## Ti3AgCu4 in Pmm2
r²SCAN+rVV10 results
electronic DOS in a window of about ±0.4 eV centered on the Fermi energy: 0.739 states/eV per atom

## GaAlSb2 in Pca21
HSE06 hybrid DFT results
remark: doubtful: it includes the strain energy of another functional's geometry
E_form: -0.14 eV atom⁻¹

## Pt3Cu2Al3 in P4mm, neutral antisite Cu on the Al sublattice (CuAl) (next to 6 Al, 4 Cu and 2 Pt), 32-atom simulation cell, with respect to the elemental phases
BEEF-vdW results
remark: doubtful: it includes the strain energy of another functional's geometry
ΔE_f: 0.11 eV

## Ti2Co2In in P4/mbm
r2SCAN meta-GGA results
atomic volume: 14.4 Å3/atom

## Nb5Ru in P4/mmm, neutral Nb monovacancy (VNb) (site 1 of 3), Nb-rich environment, 24 atoms per supercell
HSE06 hybrid DFT results
remark: doubtful: it includes the strain energy of another functional's geometry
ΔE_f: 3.53 eV

## Co2AgCu in R3m, (11-20)-oriented surface, thickness t = 7.8 Å
r2SCAN meta-GGA results
mean nearest-neighbour distance: 2.420 angstrom
film thickness measured between the outermost atomic centers: 7.293 angstrom
minimum distance between any two atoms: 2.275 angstrom

## RhMn3Te8 in R-3m, 2D sheet, layer number N = 1
DFT (PBEsol) results
WF: 4.89 eV

## YZrAs in I4/mmm, neutral As-on-Y antisite, 30-atom cell
HSE06 hybrid DFT results
electronic DOS in a window of about ±0.4 eV centered on the Fermi energy: 0.648 states/eV per atom